Calculations on a Ga atom (bonded to 4 O; 3.96 Å from the defect) at interstitial H (charge -1; as H on metal; nearest metals In at 1.7 Å, Zn at 3.0 Å, Ga at 3.2 Å, Zn at 3.4 Å and Zn at 3.5 Å) in amorphous phase of InGaZnO4 (270 K/ps quench) with HSE06 on r2SCAN geometries (remark: such values missed their lab check; a learned potential made the glass; usually not the lowest form at this charge) yield a ⁷¹Ga QCC (C_Q) of 14.0 MHz.